Computed values

Compound	Symmetry	System	Theory	Calculated band gap [eV]
(100)-oriented CdBeSe2 surface	Pna21, orthorhombic	13.5 Å thick	HSE	2.88
(010)-oriented MoTiV2O8 surface	Immm, orthorhombic	9.8 Å thick	HSE	0.00
PuTe2	P4/nmm, tetragonal	-	HSE	0.00
ZrPtGa	P-62m	-	HSE	0.00
(100)-oriented ordered MgSn0.5Si0.5As2 surface	I-4, tetragonal	6.0 Å thick	HISS	1.77
Rb2MgCl2Br2	I4/mmm	(001) surface, 8.4 Å film	PBEsol+D3(BJ)	4.31
(001)-oriented VZrSe4 surface	P21, monoclinic	13.1 Å thick	HSE	0.00
SnCa4P	P4/mmm, tetragonal	-	HISS+SOC	0.00
ScSbSe3	P21/m, monoclinic	-	RS-DDH+SOC	1.10
(010)-oriented Ga3P2As surface	Cc, monoclinic	5.8 Å thick	r²SCAN	0.67
ordered Hg0.5Zn0.5S0.5Te0.5	Cm, monoclinic	-	CAM-B3LYP	2.98
ScGe	Pnma, orthorhombic	-	HSE	0.00